4H-SiC, Si(C)-B(C) pair, 4H polytype, charge 0, spin 1/2, on the quasi-cubic site of C and the quasi-cubic site of C, about C1 symmetry, nucleus: Si with 3 C at 1.88 to 1.89 Å and 1 B at 1.98 Å, 1.98 Å from the atom with the most spin by PBEsol on HSE06 geometries → spin density integrated over the atom's Voronoi cell 0.076 electrons
adsorbate-free RuAl(110), ordered monolayer of the phosphonic acid C10H6F17O3P (R-PO(OH)2 → RPO3H* + ½ H2, R = 1H,1H,2H,2H-perfluorodecyl), molecular coverage 2.66 nm⁻², 1 per periodic cell by rev-vdW-DF2 (remark: this kind of calculation missed its lab check; r2SCAN+rVV10's magnetism here may be an artefact) → monolayer thickness d between the uppermost atoms of the uncoated substrate and of the molecules, neglecting H 12.5 Å